First-principles data

crystal; symmetry; system; theory; remark; formation energy [eV]
LaIrAuAl5; Imm2; neutral Au vacancy, 32-atom cell, from the pure elements; vdW-DF-cx; doubtful: it includes the strain energy of another functional's geometry; 1.80
Bi2SnCd; I-42d; point defect V_Cd[0], 32-atom cell, from the pure elements; SOGGA; doubtful: it includes the strain energy of another functional's geometry; 0.66
Ni2PdS4; I41/amd; point defect V_Ni[0], 28-atom cell, from the pure elements; PET-OMat-S (machine-learned potential); -; 2.77
Al7Ag2CaSr2; C2/m; point defect V_Al[0] (site 1 of 3), 36-atom cell, from the pure elements; HSE06; doubtful: it includes the strain energy of another functional's geometry; 1.49
Zr3S2Se3Te; -; neutral Se-on-Zr antisite (next to 1 S, 4 Se and 1 Te) in a sheet, 27-atom cell, from the pure elements; r2SCAN; -; 5.56
BiIn2SbTe4; P2/m; point defect V_Bi[0], 32-atom cell, from the pure elements; PBEsol; doubtful; 0.43
RhSi2; Cmce; neutral Si interstitial, 48-atom cell, Si-rich; PBEsol; doubtful; 1.73
In4AlP4Sb; Cm; neutral In vacancy (site 1 of 4), 30-atom cell, from the pure elements; r2SCAN; -; 4.28